Computed values

[rev-vdW-DF2] BH2 adsorbed on B-precovered Ru(0001) with 23.6 B atoms per nm², in-plane cell area 1.02 nm² (remark: the layer has a lower arrangement that the search missed; the search may have missed a lower arrangement of the layer): shortest bond from adsorbate B to surface B = 1.67 Å, longest B-H bond length within the adsorbate = 1.21 Å